DFT results

silanol-terminated SiO2 (α-cristobalite, (101) face) with 4.9 single ≡Si–OH sites per nm², C atom (in C12H34HfN4; bonded to 3 H and N; C-N 1.48 Å; one of 3 alike) of reacted Hf(NEtMe)4 (turned into C12H34HfN4 (with H2 from the slab, on O)), coverage 0.61 per nm²
functional: r2SCAN ΔSCF on r2SCAN+rVV10 geometries
remark: not checked against measurements; other products may be lower
core-level C 1s binding-energy shift (relative to C bonded to 3 H and N in gaseous Hf(NEtMe)4): 0.67 eV
initial-state part of the C 1s shift (relative to C bonded to 3 H and N in gaseous Hf(NEtMe)4): 1.19 eV
final-state (screening) part of the C 1s shift (relative to C bonded to 3 H and N in gaseous Hf(NEtMe)4): -0.52 eV

clean Ru(0001) surface, C atom (bonded to 3 H and Al, and to Ru of the surface; one of 2 alike) of intact adsorbed AlHMe2, coverage 0.99 per nm²
functional: PBEsol ΔSCF on r2SCAN+rVV10 geometries
remark: not checked against measurements; at best metastable, as a reacted form is lower
core-level C 1s binding-energy shift (relative to C bonded to 3 H and Al in gaseous AlHMe2, after adding the adsorbate-free surface's work function): -1.18 eV